Computed values

Formula  Symmetry  Functional  Result
Ba2PdBi6  P-3m1  r²SCAN+rVV10  K_0 48 GPa
GeIr5Sc2  Pbam  DFT (r2SCAN)  optical reflectivity R at 450 nm 57 %; optical reflectivity R at 550 nm 53 %; optical reflectivity R at 633 nm 51 %; optical reflectivity R at 650 nm 51 %
AlAs9Ca11  Iba2  DFT (r2SCAN)  average Bader volume of Ca 14.6 Å³; average Bader volume of Al 8.7 Å³; average Bader volume of As 38.7 Å³
CrGaSe3  Pnma  DFT (r2SCAN)  net spin moment 0.00 μB per atom
HfRb3Sc3Se8  R-3m  r²SCAN+rVV10  n-type DOS effective mass 0.71 m₀; 300 K effective density of conduction-band states N_C 1.5e+19 cm⁻³; E_CB2 − E_CB1 0.14 eV; effective hole mass 0.57 m₀; m*_DOS,h 1.5 m₀; 300 K effective density of valence-band states N_V 4.7e+19 cm⁻³
RaTi(AsO4)2  C2/m  r²SCAN shifted to the HSE06 gap  n_b(589 nm) 1.84; principal refractive index at 589 nm (axis inclined 27° to c) 1.86; n(589 nm) at 32° from the a axis 1.89
Br6Na2Np  P4_2/mnm  hybrid DFT (HSE06)  calculated E_g 2.77 eV
AgCaTe3Tm  P2_1/m  r²SCAN+rVV10  enthalpy of formation -1.34 eV per atom
BeF5Y  C2/c  DFT (r2SCAN)  average Bader volume of Y 12.6 Å³; average Bader volume of Be 1.3 Å³; average Bader volume of F 18.1 Å³
AcCd2NaO4  I4/mmm  hybrid DFT (HSE06)  calculated direct gap E_g^dir 1.15 eV; calculated SOC-corrected band gap 0.68 eV; calculated minimum direct band gap with spin-orbit coupling 0.68 eV
orthorhombic Co2Si  -  DFT (r2SCAN)  mean net atomic charge of Co from Bader analysis -0.25 e; mean net atomic charge of Si from Bader analysis 0.50 e
AgCuSi2Y  I-4m2  DFT (r2SCAN)  width of the hyperbolic region 0.00 eV; interband ε_2 averaged over 800–2500 nm 26